DFT results

Q: What does r2SCAN+rVV10 give for the Cu adatom on pseudomorphic 2 ML Rh/Ru(0001) (remark: this method missed its lab check on metal adatoms; the slab's magnetism may be an artefact; the added element's arrangement is assumed)?
A: The adsorption energy from the free atom (negative if bound) is -3.502 eV.

Task: estimate the RPBE result for a single Ru adatom on Cu(100) with 0.25 ML Ag substituted into the top layer (remark: the same calculation in r2SCAN+rVV10 missed its lab check on metal adatoms; the adatom is metastable, as it's lower once it enters or rearranges the surface; the added element's arrangement is assumed).
Answer: adsorption energy from the free atom (negative if bound) -2.910 eV

Q: What does GGA-PBEsol give for a single Cu adatom on Mo(110) with 0.25 ML Mg substituted into the top layer (remark: the same calculation in r2SCAN+rVV10 missed its lab check on metal adatoms; the added element's arrangement is assumed)?
A: The adsorption energy from the free atom (negative if bound) is -3.912 eV.

Task: estimate the RPBE result for a single Co adatom on Co(0001) with In in a quarter of its top layer (remark: the same calculation in r2SCAN+rVV10 missed its lab check on metal adatoms; the adatom is metastable, as it's lower once it enters or rearranges the surface; the added element's arrangement is assumed).
Answer: adsorption energy from the free atom (negative if bound) -3.456 eV

Task: estimate the rev-vdW-DF2 result for a single Al adatom on bare θ-TaN(0001), ending in Ta (remark: the same calculation in r2SCAN+rVV10 missed its lab check on metal adatoms).
Answer: adsorption energy from the free atom (negative if bound) -3.728 eV

Task: estimate the RPBE result for N_1 on Pt(111) (remark: not checked against measurements).
Answer: adsorption energy from the free atom (negative if bound) -4.491 eV

Q: What does RPBE give for a single Au adatom on Ta(110) (remark: the same calculation in r2SCAN+rVV10 missed its lab check on metal adatoms)?
A: The adsorption energy from the free atom (negative if bound) is -3.698 eV.

Task: estimate the rev-vdW-DF2 result for a single Mn atom adsorbed on monolayer MoS2 (remark: the same calculation in r2SCAN+rVV10 missed its lab check on metal adatoms; functionals disagree on its spin).
Answer: adsorption energy from the free atom (negative if bound) -1.152 eV

Q: What does GGA-PBEsol give for Ti_1 on Ir(111) (remark: the same calculation in r2SCAN+rVV10 missed its lab check on metal adatoms)?
A: The adsorption energy from the free atom (negative if bound) is -7.184 eV.

Q: What does GGA-PBEsol give for Al_1 on Pd(111) (remark: the same calculation in r2SCAN+rVV10 missed its lab check on metal adatoms)?
A: The adsorption energy from the free atom (negative if bound) is -5.108 eV.

Q: What does r2SCAN+rVV10 give for In_1 on clean InP(110) (remark: this method missed its lab check on metal adatoms)?
A: The adsorption energy from the free atom (negative if bound) is -2.117 eV.

Task: estimate the r2SCAN+rVV10 result for a single Ru adatom on W(110) with Si in a quarter of its top layer (remark: this method missed its lab check on metal adatoms; the added element's arrangement is assumed).
Answer: adsorption energy from the free atom (negative if bound) -6.329 eV

Task: estimate the r2SCAN+rVV10 result for Ni/Ni(110), single adatom (remark: this method missed its lab check on metal adatoms).
Answer: adsorption energy from the free atom (negative if bound) -4.171 eV

Task: estimate the RPBE result for Ir_1 on clean TiC(100) (remark: the same calculation in r2SCAN+rVV10 missed its lab check on metal adatoms).
Answer: adsorption energy from the free atom (negative if bound) -4.374 eV

Task: estimate the RPBE result for Mo_1 on Fe(110) (remark: the same calculation in r2SCAN+rVV10 missed its lab check on metal adatoms; functionals disagree on its spin).
Answer: adsorption energy from the free atom (negative if bound) -4.561 eV

Q: What does GGA-PBEsol give for a single Au atom adsorbed on the Cl-passivated Si(100)-2×1 surface with one Cl per dimer atom (remark: the same calculation in r2SCAN+rVV10 missed its lab check on metal adatoms; it lies within the top layers, so is no ordinary adatom)?
A: The adsorption energy from the free atom (negative if bound) is -2.280 eV.

Task: estimate the GGA-PBEsol result for Ir_1 on Al(111) (remark: the same calculation in r2SCAN+rVV10 missed its lab check on metal adatoms; the adatom is metastable, as it's lower once it enters or rearranges the surface).
Answer: adsorption energy from the free atom (negative if bound) -7.561 eV

Q: What does r2SCAN+rVV10 give for Au_1 on clean TiN(100) (remark: this method missed its lab check on metal adatoms; the program warned about an electronic state)?
A: The adsorption energy from the free atom (negative if bound) is -2.789 eV.